Calculated properties

With r2SCAN on r2SCAN+rVV10 geometries, we obtain for γ-InSe (R3m) with As on 2% of the Se sites (3.4×10²⁰ cm⁻³) (bulk layered crystal, periodic array of neutral dopants, site beside 3 In (in its layer's lower half, along z), at the undoped r2SCAN+rVV10 lattice, site symmetry 3m, no spin-orbit coupling) (remark: the same calculation in HSE06 missed its lab check; another form is close in energy, and other methods may prefer it) a rise of the absorption edge (undoped host with as many holes in rigid bands) of 0.469 eV, an optical effective mass (undoped host with as many holes in rigid bands) of 0.488 m_e and a unscreened plasma energy (undoped host with as many holes in rigid bands) of 0.980 eV.

Calculations on an O atom (bonded to 4 Zn; 3.20 Å from the defect) at interstitial H (charge +1; as a hydroxyl; nearest metals Ga at 2.5 Å, Zn at 2.5 Å, Zn at 2.8 Å, Ga at 3.0 Å and Zn at 3.3 Å) in amorphous Ga-Zn oxide (Ga:Zn = 1:2) with LAK on r2SCAN geometries (remark: such values missed their lab check; a learned potential made the glass; includes a lasting rearrangement of the glass) yield a quadrupole coupling C_Q of ¹⁷O of -2.02 MHz.

Calculations on Zr(NMe2)4 adsorbed on fluorinated bixbyite In2O3(111), with 3.4 bridging F per nm² (coverage 0.56 per nm², intact) with RPBE-D3//r2SCAN+rVV10 (remark: not checked against measurements; a bond of the surface opens) yield an adsorption energy (negative if bound) of -2.36 eV.

With r2SCAN+rVV10//rev-vdW-DF2, we obtain for Mo(NH2)(PF3)* → Mo(NH2)* + PF3* on the Mo/N-terminated β-Mo2N(001) surface (remark: the same calculation in rev-vdW-DF2 missed its lab check; further bonds break past the saddle; the top lies below the separated reactants or products) an activation barrier from the adsorbed reactant of 0.32 eV.

With optB88-vdW//rev-vdW-DF2, we obtain for the reaction Co(acac)2(g) + Si2H6(g) → CoSi2(s) + 6/5 CH2CCCCH2(g) + 4 CO(g) + 38/5 H2(g) (acac: acetylacetonate) (remark: this method missed its lab check, putting depositions too far uphill) an electronic reaction energy of 8.80 eV, a reaction free energy with each gas at 1 bar (200 °C) of 0.25 eV, a reaction free energy with each gas at 1 bar (300 °C) of -1.22 eV and a reaction free energy with each gas at 1 bar (400 °C) of -2.70 eV.

Calculations on H loss from adsorbed Rh(CH2CHCH2)(CO)2 to give Rh(CH2CHCH)(CO)2* and H* on Al/Rh-terminated RhAl(110) with 15.8 atoms/nm² of predeposited Al (1.01 nm² surface supercell) with rev-vdW-DF2 (remark: this method missed its lab check on clean surfaces' barriers; the surface itself rearranges) yield an activation barrier from the adsorbed reactant of 1.83 eV and an energy of the transition state relative to the gas-phase reactant of -0.19 eV.

With LAK on r2SCAN geometries, we obtain for an H atom (neighbours In at 2.07 Å (which has 5 O), In at 2.15 Å (5 O), In at 2.25 Å (4 O); nearest O at 2.60 and 2.69 Å) at an O vacancy with one H 2.5 Å away (charge 0; as H on metal; the missing O was bonded to 3 In and 1 Zn; the metals nearest to the vacant site are In at 2.0 Å, In at 2.4 Å, In at 2.5 Å, In at 2.5 Å and Zn at 3.7 Å) in indium zinc oxide (amorphous, 5 In per 1 Zn) (remark: a learned potential made the glass; it may ionize in a larger cell; this form is never the stable one in HSE06) a net s spin on the atom (in its PAW sphere) of 0.019 electrons.

With r2SCAN ΔSCF on HSE06 geometries, we obtain for an Al atom (bonded to 5 O at 1.78 to 2.02 Å; 4.0 Å from the defect's centre; 0.1 Å into the amorphous InGa3Zn2O8 from the interface) at an O vacancy with added S (charge +6; 0.3 Å into the amorphous InGa3Zn2O8 from the interface) in a stack of a-Al2O3/a-InGa3Zn2O8 stack (remark: atoms' shifts narrowly missed their lab check; one small model of the interface; includes a wider rearrangement of the stack; an unsure alignment; atoms move off their sites; the passivant doesn't stay bonded at the defect; the frozen core made Al's shifts 12% off in test molecules) a core-level Al 2p binding-energy shift (relative to the same atom without the defect) of 1.05 eV.

Calculations on the reaction NH3(g) → NH2* + H* (dissociative adsorption; NH2 goes to the In atom and H to the As atom) at two bonded surface atoms (bare In and bare As) on adsorbate-free InAs(110) (surface cell area 1.57 nm²) with r2SCAN+rVV10 (remark: this method missed its lab check on barriers) yield an activation barrier (from the adsorbed state) of 2.15 eV, a transition-state energy (relative to the separated reactants) of 0.98 eV and a reverse barrier of 0.45 eV.

Calculations on the surface reaction SiH3Cl_ad → SiH2Cl_ad + H_ad on Si-terminated TaSi2(10-12) in the presence of 7.9 coadsorbed Br per nm² (1.53 nm² surface supercell) with harmonic transition-state theory on rev-vdW-DF2 (remark: this method missed its lab check on clean surfaces' barriers; the surface itself rearranges; an adsorbed state may be short-lived; the layer has a lower arrangement that the search missed; may include a further rebuilding of the surface) yield a log10 of the forward rate constant in s⁻¹ (200 °C) of -0.7, a log10 of the forward rate constant in s⁻¹ (300 °C) of 1.2 and a log10 of the forward rate constant in s⁻¹ (400 °C) of 2.6.

Calculations on Al-site Li adjacent to Al-site Mg in wurtzite aluminum nitride (P63mc) (charge -1, spin 1, about Cs symmetry, nucleus: Li with 4 N at 1.92 to 2.23 Å, part of the defect, 2.15 Å from the atom with the most spin) with PBEsol on HSE06 geometries yield an isotropic ⁷Li hyperfine coupling a of -6.72 MHz, an axial ⁷Li hyperfine coupling b (A∥ = a + 2b) of -1.14 MHz, a quadrupole coupling eQVzz/h of ⁷Li of 0.30 MHz and a net spin on the atom (in its Voronoi cell) of 0.059 electrons.

With hybrid DFT (HSE06), we obtain for Al-site Ge adjacent to the O vacancy in alpha-aluminum oxide (R-3c) (net magnetization 0 μB (q = +3), 1 μB (q = +2), metastable geometry for q = +2) (remark: one charge is never the lowest (negative U); the pair isn't bound at some charges) a mass-weighted displacement ΔQ between the charge states (+3/+2) of 2.08 amu^½ Å and a largest displacement of an atom between the charge states (+3/+2) of 0.17 Å.

With r2SCAN on HSE06 geometries, we obtain for Si-site Ca in 4H-silicon carbide (4H polytype, charge +1, spin 3/2, on the quasi-cubic site of Si, about Cs symmetry, nucleus: C with 3 Si at 1.83 to 1.85 Å and 1 Ca at 2.24 Å, 3.65 Å from the atom with the most spin, mean of 2 alike) (remark: a state with opposed spins is lower; the ground state is unsure) a net spin on the atom (in its Voronoi cell) of 0.410 electrons.

Calculations on Au on Ti's site in tetragonal SrTiO3 (I4/mcm) (charge -2, spin 1/2, about C1 symmetry, nucleus: Ti with 6 O at 1.82 to 2.07 Å, 3.9 Å from the atom with the most spin) with PBEsol on HSE06 geometries (remark: this charge is never the stable one; some of the distortion may be the host's own) yield a net spin on the atom (in its Voronoi cell) of 0.036 electrons.

With DFT (r2SCAN), we obtain for a Ga atom (bonded to 4 O at 1.83 to 1.89 Å) in gallium zinc oxide (amorphous, 2 Ga per 1 Zn) (sample 8, generated by quenching, no defect introduced) (remark: such values missed their lab check; a learned potential made the glass) a quadrupole coupling C_Q of ⁷¹Ga of 19.1 MHz and a field-gradient asymmetry η of 0.12.

Calculations on the aqueous equilibrium [TiO(C2H3O2)2(H2O)2] ⇌ [Ti(C2H3O2)2(OH)3]⁻ + H⁺ (ligand, in any protonation state: acetate) with DLPNO-CCSD(T)/CBS//B3LYP-D4 plus ωB97M-V/SMD solvation with no outer waters and a literature proton hydration energy (remark: the same calculation in ωB97M-V/SMD missed its lab check; the method's mean absolute error on like measurements is 4.4 log units) yield a pKa at 25 °C of 12.8.

Calculations on an In atom (bonded to 6 O; 3.58 Å from the defect) at an O vacancy (charge 0; the missing O was bonded to 1 Ga and 2 Zn; nearest metals Zn at 1.5 Å, Ga at 1.7 Å, Zn at 1.9 Å, Ga at 3.2 Å and In at 3.6 Å) in non-crystalline In–Ga–Zn oxide with [In]:[Ga]:[Zn] = 1:4:1 with DFT (r2SCAN) (remark: not checked against measurements; a learned potential made the glass; includes a lasting rearrangement of the glass; with the core hole its sign may differ) yield an initial-state In 1s binding-energy shift (relative to its element's mean in the defect-free film) of -0.47 eV and an initial-state In 1s binding-energy shift (relative to the same atom without the defect) of 0.08 eV.

Calculations on a C atom (in a molecule with no bond to the surface; bonded to H, O and C) of intact adsorbed butanal on (101) surface of α-cristobalite SiO2 bearing 2.4 trimethylsiloxy and 2.4 OH groups per square nanometer (adsorbed at an areal density of 0.61/nm²) with r2SCAN on r2SCAN+rVV10 geometries (remark: one of several forms of this termination; at best metastable, as a reacted form is lower) yield a Bader charge of C (ground state) of 0.98 e.

Calculations on the W/o-ZrO2/W stack in short circuit ((001)-oriented Pca2_1 film, (110)-oriented metal) (8 cation planes thick, bcc W strained to fit the film, abrupt single-domain model, polarization counted from cubic fluorite, with 1/2 N added for each outermost cation at its top interface, polarized away from the top interface) with r2SCAN+rVV10 (remark: not checked against measurements; includes any change in the interface's reconstruction) yield an energy change from the stoichiometric interface (relative to N2 at 0 K, uncorrected) of -2.29 eV per N added.

With DFT (r2SCAN), we obtain for an extra B atom in amorphous Ni50Ta50 (relaxed from the largest voids, mean over sites) (remark: a learned potential made the glass) a Bader charge of B (at the easiest hop's saddle) of -0.84 e, a Bader volume of B (at the easiest hop's saddle) of 9.5 Å³, a magnetic moment of B (at the easiest hop's saddle) of 0 μB and a distance from B to its nearest atom (at the easiest hop's saddle) of 1.92 Å.

With r2SCAN+rVV10, we obtain for a C atom (in C12H30MoN4; bonded to N and 3 C; one of 2 alike) of reacted Mo(NtBu)2(NMe2)2 (split into C10H24MoN3 (on W) and C2H6N (on W)) on clean W(110) (adsorbed at an areal density of 0.67/nm²) (remark: other products may be lower) a bond length C-N of 1.48 Å, a bond length C-C of 1.53 Å and a height above the adsorbate-free surface's top heavy atom of 3.3 Å.

Calculations on t-phase Hf0.5Zr0.5O2 (space group P42/nmc) with 3.12 cation% Sr and 3.12 cation% W (unstressed, disorder represented by a single Hf15Zr15SrWO64 quasirandom cell) with r2SCAN+rVV10 yield an effective coordination number of Sr of 7.9, a mean bond length of Sr of 2.423 Å, an effective coordination number of Hf of 6.5, a mean bond length of Hf of 2.136 Å, an effective coordination number of Zr of 6.6 and a mean bond length of Zr of 2.148 Å.

Calculations on O-site C adjacent to Zr-site Hf in baddeleyite (zirconium dioxide) (charge +1, spin 1/2, on the O site with 3 Zr at a mean 2.09 Å, about C1 symmetry, nucleus: O with 1 C at 1.44 Å and 3 Zr at 2.23 to 2.24 Å, 1.44 Å from the atom with the most spin) with DD-PBE0 on HSE06 geometries yield an isotropic ¹⁷O hyperfine coupling a of -9.42 MHz, an axial ¹⁷O hyperfine coupling b (A∥ = a + 2b) of -12.3 MHz, a quadrupole coupling eQVzz/h of ¹⁷O of -7.07 MHz and a net spin on the atom (in its Voronoi cell) of 0.076 electrons.

With DFT (r2SCAN), we obtain for an In atom (bonded to 6 O; to 5 O without the defect; 3.92 Å from the defect) at an O vacancy holding one H (charge +1; as H on metal; the missing O was bonded to 4 In; nearest metals In at 2.1 Å, In at 2.2 Å, In at 2.3 Å, In at 2.8 Å and In at 3.8 Å) in non-crystalline In–Ga–Zn oxide with [In]:[Ga]:[Zn] = 4:1:1 (remark: not checked against measurements; a learned potential made the glass; without the cell's charged background, about 0.2 eV higher per unit of positive charge; with the core hole its sign may differ) an initial-state In 1s binding-energy shift (relative to its element's mean in the defect-free film) of 0.14 eV and an initial-state In 1s binding-energy shift (relative to the same atom without the defect) of 0.04 eV.

With r2SCAN+rVV10, we obtain for a neutral B atom on In's site in clean InN(0001)-2×2 with In adatoms (1.30 nm² cell) (remark: includes a rearrangement of the surface) a Bader charge of the B atom (in an adatom's place) of 0.73 e and a Bader charge of the B atom (in the top atomic layer (a site that bears an adatom)) of 2.21 e.

Calculations on the product complex of the gas-phase ligand exchange PtF6 + SiH3N(CH3)2 → Pt(N(CH3)2)F5 + SiH3F (triplet) with ωB97M-V//ωB97X-D3(BJ) (remark: not checked against measurements; strong spin-orbit coupling is left out) yield an enthalpy at 298 K relative to the separated reactants of -415.9 kJ/mol.

Calculations on the reaction Ru(EtCp)2* → Ru(EtCp)* + (EtCp)* on Ru(0001) precovered with 7.5 CO per nm² (1.59 nm² surface supercell) with harmonic transition-state theory on rev-vdW-DF2 (remark: this method missed its lab check on clean surfaces' barriers; any barrier to entering the layer is left out; DFT didn't follow the whole path; may be too fast, as any rise to the separated fragments isn't counted) yield a log10 of the reaction probability per collision from the gas (300 °C, if the layer doesn't block it) of -0.1.

With RPBE, we obtain for a single Al adatom at a B step (with a triangular microfacet), with Zn in every second site of its edge, of Al(111) (remark: the adatom is metastable, as it's lower once it enters or rearranges the surface; the added element's arrangement is assumed) an energy at the step's foot relative to the terrace of -0.524 eV.

Calculations on the band of the Mo-O stretch of O bonded to Mo and Si (one mode per cell) at the reacting site after the step MoO2Cl2 → MoO2Cl* + Cl* on adsorbate-free Si(100) with tilted dimers in a p(2×2) arrangement (1.2 nm² supercell) with r2SCAN+rVV10 (remark: not checked against measurements; the product may have lower forms) yield an infrared intensity (per cell, field normal to the surface) of 0.3 km/mol.

With B3LYP-D4/C-PCM, we obtain for the third transition state in the aqueous cleavage of the Si-O bond of SiF3-OAl(OH)3⁻ (a cluster model of a silicate of Al) by acid hydrolysis with H3O⁺ (3 further explicit waters, etchant at 1 mol/L, associative path; at this point: Si-O breaks) a Si-O distance (bond to the leaving group) of 2.829 Å and a magnitude of the imaginary frequency of 35 cm-1.

With DFT (r2SCAN), we obtain for a Zn atom (bonded to 4 O; 3.84 Å from the defect) at an O vacancy with one H 3.7 Å away (charge -1; as H on metal; the missing O was bonded to 1 In and 2 Zn; the metals nearest to the vacant site are Zn at 1.7 Å, In at 1.8 Å, Zn at 1.8 Å, Zn at 3.0 Å and In at 3.4 Å) in indium zinc oxide (amorphous, 2 In per 1 Zn) (remark: not checked against measurements; a learned potential made the glass; it may ionize in a larger cell; metals trap two of the electrons, and in HSE06 such forms are almost never as stable as charge +1; without the cell's charged background, about 0.2 eV higher per unit of positive charge; with the core hole its sign may differ) an initial-state Zn 1s binding-energy shift (relative to its element's mean in the defect-free film) of 0.10 eV and an initial-state Zn 1s binding-energy shift (relative to the same atom without the defect) of -0.21 eV.

With ωB97M-V/SMD//B3LYP-D4, we obtain for the fourth transition state in the aqueous cleavage of the Si-Si bond of SiF3-Si(SiH3)2GeH3 (a cluster model of SiGe) by OH⁻ (3 further explicit waters, etchant at 1 mol/L, associative path; at this point: H transfer) an intrinsic atomic orbital charge on the central Si of 2.01 e and an intrinsic atomic orbital charge on the leaving Si of -0.31 e.